Computed values

DFT-r2SCAN gives Ba2LaSbO6 [C2/m] an electrons per atom (filled shells, Ba 5p) of 5.9, a band centre from the valence band top (filled shells, Ba 5p) of -10.72 eV, an electrons per atom (filled shells, La 5d) of 1.4, a band centre from the valence band top (filled shells, La 5d) of -2.20 eV, an electrons per atom (filled shells, La 4f) of 0.3 and a band centre from the valence band top (filled shells, La 4f) of -1.17 eV.
r²SCAN with spin–orbit coupling predicts that C8H8N6O3 [P-1] has a valence spin splitting of 0.00 meV, a valence spin splitting coefficient α of 0.00 eV Å, a conduction spin splitting of 0.00 meV and a conduction spin splitting coefficient α of 0.00 eV Å.
r²SCAN+rVV10 gives C20H14Co [P-1] an electron mass (along a) of 1.1 m_e and an electron mass (at 5° from [01−1]) of 32 m_e.
r²SCAN+U predicts that Ge2MoO6 [C2/c] has an electron mass (at 16° from c) of 2.6 m_e, an electron mass (along b) of 5.0 m_e and an electron mass (at 16° from the normal to the bc plane) of 6.8 m_e.
DFT-r2SCAN predicts that monoclinic Ba₂Cu₂ZrS₅ [C2/m, #12] has a mean Bader basin volume (Ba) of 25.4 Å³, a mean Bader basin volume (Cu) of 13.0 Å³, a mean Bader basin volume (Zr) of 12.9 Å³ and a mean Bader basin volume (S) of 26.7 Å³.
DFT-r2SCAN gives orthorhombic BaCaCu₁₀ [Pmmm, #47] an absorption of a small sphere in water (400 to 700 nm) of 27 μm²/μm³ and an absorption of a small sphere in water (700 to 1350 nm) of 3.9 μm²/μm³.
DFT-r2SCAN predicts that monoclinic La₃Ga₄Ge₂ [C2/m, #12] has a shear modulus of 56.1 GPa, a Young's modulus of 133 GPa, a Poisson ratio of 0.19, a density of 6.59 g/cm³, a hydrostatic bulk modulus of 68.7 GPa and a universal anisotropy index of 0.56.
DFT-r2SCAN predicts that AlAs [P42/mnm] has an elastic constant (C11) of 91.1 GPa, an elastic constant (C12) of 57.5 GPa, an elastic constant (C13) of 45.5 GPa, an elastic constant (C33) of 145 GPa, an elastic constant (C44) of 34.2 GPa and an elastic constant (C66) of 27.8 GPa.
r²SCAN+U predicts that Sr2MnO4 [I4/mmm] has an electron density of states mass of 1.5 m_e, an effective density of conduction states at 300 K of 4.7e+19 per cm³, a distance to the next conduction band of its spin of 1.06 eV, a hole mass of 2.2 m_e, a hole density of states mass of 4.2 m_e and an effective density of valence states at 300 K of 2.2e+20 per cm³.
DFT-r2SCAN predicts that Zr2Cu3AuAl2 [P3m1] has a mean Bader charge (Zr) of 1.61 e, a mean Bader charge (Cu) of -1.19 e, a mean Bader charge (Au) of -2.13 e and a mean Bader charge (Al) of 1.24 e.
DFT-r2SCAN predicts that cubic Fr₂LiLaI₆ [Fm-3m, #225] has a r2SCAN gap without the coupling of 3.52 eV.
DFT-r2SCAN predicts that monoclinic V₂CoRhGe₂ [Pm, #6] has a magnetic moment of 0.00 μB/atom.
DFT-r2SCAN gives tetragonal Ni₂CuZn₅ [I4/mmm, #139] an absorption of a small sphere in water (400 to 700 nm) of 16 μm²/μm³ and an absorption of a small sphere in water (700 to 1350 nm) of 5.5 μm²/μm³.
DFT-r2SCAN gives trigonal ZrNb₃Sn₂C₂ [P3m1, #156] an absorption of a small sphere in water (400 to 700 nm) of 14 μm²/μm³ and an absorption of a small sphere in water (700 to 1350 nm) of 5.8 μm²/μm³.
DFT-r2SCAN gives orthorhombic Ca₅Rh [Pnma, #62] a nearest neighbours (Ca–Rh) of 2.82 Å.
DFT-r2SCAN gives Nb2Co2InSb [I-42d] a volume of 17.3 Å³/atom.